In experiments on Sr2MnO4 (I4/mmm), the ordered moment is 2.42 μB (K2NiF4 type, for Mn, along c, neutron diffraction). At the HSE level, Sr2MnO4 [I4/mmm] shows a theoretical largest energy gap near the Fermi level of 2.072 eV, a theoretical energy separation between the highest filled and lowest empty states of 2.072 eV and a maximum site-projected spin moment of 2.933 μB.

At the PET-OMAD-S (machine-learned potential) level, trigonal ordered HgS0.5Se0.5 [P3m1] shows a C44 of 11.99 GPa, a ν (Hill average) of 0.382, a longitudinal wave speed cL in a polycrystal of 3.021 km s⁻¹, a S-wave velocity of the polycrystalline material of 1.322 km s⁻¹ and an elastic Debye temperature θD of 148.1 K.

At the GGA-PBEsol level, a neutral native Si interstitial (Si_{i}) in monoclinic PdPtSi2 [P21/m] (32-atom simulation cell) shows a density of states N(E) averaged over approximately EF ± 0.4 eV of 0.309 states/eV per atom.

At the HSE06@PBE level, monoclinic SnSSe [C2/m] shows a theoretical smallest valence-to-conduction band gap at the same k-point of 1.703 eV.

At the LDA level, Te substituting for P in YAlPAs [Pmm2] (1 in 8) (remark: doubtful: it includes the strain energy of another functional's geometry) shows a substitutional energy of 0.13 eV.

According to GGA-PBE, the (100) surface of orthorhombic NiTiSi2 [Pmn21] (t_film = 7.6 Å) has a surface energy of 1.35 J/m².

At the GGA-PBE level, Hf8C5N [C222] shows a formation energy of -0.98 eV atom⁻¹.

In experiments on bulk AlAs (F-43m), the band gap is 2.16 eV (approximate). According to GLLB-SC, the (10-10) surface of wurtzite AlAs (t_film = 17.4 Å) has a theoretical band gap Eg of 2.77 eV.

At the GGA-PBEsol level, P substituting for S (site 2 of 2) in Na2AgIn3S6 [C2/m] (1 in 18) shows a theoretical largest energy gap near the Fermi level of 0.603 eV and a theoretical energy separation between the highest filled and lowest empty states of 0.000 eV.

At the MACE-MPA-0 (machine-learned potential) level, a neutral vacant O site (Vac_{O}) (next to 6 Sr) in trigonal CaSr2O3 [P-3m1] (biaxial ε∥ = -2.4% in (0001) ({111} in cubic indices), 24 atoms/cell, μi from the pure elements) shows a defect formation enthalpy ΔHf of 6.51 eV.

At the GGA-PBE level, a neutral Li interstitial in MgCdAl4O8 [F-43m] (28-atom cell) shows a largest displacement of a host atom of 0.329 Å.

According to HSE, a neutral vacant S site (Vac_{S}) in a sheet of TiS2 (48-atom simulation cell) has a theoretical largest energy gap near the Fermi level of 0.555 eV, a theoretical energy separation between the highest filled and lowest empty states of 0.166 eV and a maximum site-projected spin moment of 0.155 μB.